At the rev-vdW-DF2 level, the band of the umbrella of CH3 bonded to Si (3 modes per cell) at the reacting site before the step O-SiMe3* + InMe3 → O-InMe2* + SiMe4 (earlier: SiMe3(NMe2) binds at O-H and loses NMe2 as HNMe2) on OH-terminated α-cristobalite SiO₂(101) with 4.9 single Si-OH groups per nm² (1.6 nm² cell) (remark: not checked against measurements) shows an IIR per cell (E ⊥ surface) of 16 km/mol.